First-principles data

* Co1 Fe2 Sn1 (space group F-43m): r²SCAN universal anisotropic index 2.4
* FeCoRuSi (space group F-43m): r²SCAN universal anisotropic index 0.86
* Mn4AsP3 (space group Pmm2): r²SCAN universal anisotropic index 0.33
* Sr3Pd3Zn8 (space group Immm): r²SCAN universal anisotropic index 1.7
* Co6 Mg1 Y12 (space group Im-3): r²SCAN universal anisotropic index 0.02
* Co2 Ge1 Mg2 (space group P4/mbm): r²SCAN universal anisotropic index 0.49
* Mg1 Y2 Zn1 (space group P4/mmm): r²SCAN universal anisotropic index 3.0
* Au6 Ge3 Sr2 (space group P-62m): r²SCAN universal anisotropic index 5.1